{"formula": "TaCl5 adsorbed on α-cristobalite SiO2(101) with 4.9 single silanols per nm²", "case": "coverage 0.61 per nm², intact", "xc": "r2SCAN+rVV10", "remark": "this method missed its lab check", "adsorption energy, negative when adsorption is favourable [eV]": -1.16}
{"formula": "SiH3N(CH3)2 on Mo(110)", "xc": "r2SCAN+rVV10//rev-vdW-DF2", "remark": "the same calculation in rev-vdW-DF2 missed its lab check; some starts fell apart, so it may be short-lived", "surface binding energy of the adsorbate, E_b (negative if bound) [eV]": -3.34, "energy of formation from CH4(g), NH3(g), SiH4(g) and H2(g) [eV]": -1.49}
{"formula": "TiCl4 on clean amorphous Al2O3", "case": "coverage 0.90 per nm², intact", "xc": "HSE06-D3//r2SCAN+rVV10", "remark": "not checked against measurements; one small patch, and a learned potential made the glass; at best metastable, as a reacted form is lower in r2SCAN+rVV10", "adsorption energy, negative when adsorption is favourable [eV]": -2.68}
{"formula": "CH2 on Si(100)-(2×1) with each dimer atom capped by a single H", "case": "coverage 0.85 per nm², intact", "xc": "RPBE-D3//r2SCAN+rVV10", "remark": "not checked against measurements; at best metastable, as a reacted form is lower in r2SCAN+rVV10; a bond of the surface opens", "adsorption energy, negative when adsorption is favourable [eV]": -1.74}
{"formula": "ZrCp(NMe2)3 adsorbed on fluorinated monoclinic HfO2(-111), with 18.3 F per nm²", "case": "coverage 0.76 per nm², intact", "xc": "HSE06-D3//r2SCAN+rVV10", "remark": "not checked against measurements; partly dissociated, with a bond stretched by over 18%; the surface is metastable, as it has a lower form; a bond of the surface opens", "adsorption energy, negative when adsorption is favourable [eV]": -2.08}